DFT results

With rev-vdW-DF2, we obtain for Pt(111) with subsurface interstitial Si (areal silicon concentration 2.1 nm⁻², lowest-energy configuration with the atom in the first 2.15 Å below the surface) (remark: metastable, as a structure with a displaced host atom lies lower) a height of the silicon atom over the uppermost atoms of the pristine surface of -0.64 Å, a nearest Si–Pt separation of 2.27 Å and a partial charge on Si from Bader analysis of 1.99 e.